Calculations on cubic Pt2B in Fm-3m with r²SCAN yield a Fermi-level DOS including spin-orbit effects of 0.25 per eV per atom and a cohesive energy per atom with spin-orbit coupling (SOC) of 5.70 eV per atom.
Calculations on monoclinic PuNp2K3S6 in C2/m with r²SCAN+rVV10 yield a modulus of the Np atomic spin moment with SO coupling of 3.50 μ_B, a modulus of the Pu atomic spin moment with SO coupling of 4.62 μ_B and a net spin moment with SOC of 12.60 μB per formula unit.
With r²SCAN, we obtain for Sc2Cr4Si3C3 in C2/c a volume per atom of 11.8 Å3/atom.
With HSE, we obtain for Ce2O2S in P-3m1 a theoretical bandgap energy of 2.32 eV.
With r²SCAN, we obtain for Bi2CuScS5 in Cmc21 an elastic stiffness C44 of 26.6 GPa, an elastic stiffness C55 of 24.8 GPa and an elastic stiffness C66 of 15.3 GPa.
With r²SCAN, we obtain for tetragonal SmB2C2 in P4/mbm an average QTAIM atomic volume of Sm of 16.5 Å3, an average QTAIM atomic volume of B of 3.7 Å3 and an average QTAIM atomic volume of C of 14.9 Å3.
Calculations on tetragonal NiAgCs2Cl6 in I4/mmm with r²SCAN+U+rVV10 yield a Cs 5p orbital occupancy per atom of 6.0, an occupied Cs 5p band centre relative to E_F of -6.44 eV, an Ag 4d orbital occupancy per atom of 9.6, an occupied Ag 4d band centre relative to E_F of -3.32 eV, a Ni 3d orbital occupancy per atom of 8.3 and an occupied Ni 3d band centre relative to E_F of -3.79 eV.
Calculations on monoclinic BiY5S4 in C2/m with HSE yield a theoretical E_gap with SO coupling of 0.00 eV.